Simulation summary

amorphous In-Ga-Zn-O (In:Ga:Zn = 2:1:1), 16 O atoms (those within 4 Å of the defect) at an O vacancy holding one H (charge -1; as H on metal; the missing O was bonded to 1 In, 1 Ga and 1 Zn; nearest metals Zn at 1.5 Å, Ga at 1.8 Å, In at 2.0 Å, Ga at 2.7 Å and Zn at 3.5 Å) by DFT (r2SCAN) (remark: not checked against measurements; a learned potential made the glass; the structure isn't a minimum in HSE06; it may ionize in a larger cell; metals trap two of the electrons, and in HSE06 such forms are almost never as stable as charge +1; without the cell's charged background, about 0.2 eV higher per unit of positive charge) → mean initial-state chemical shift in O 1s binding energy with respect to the same sites in the defect-free host -0.14 eV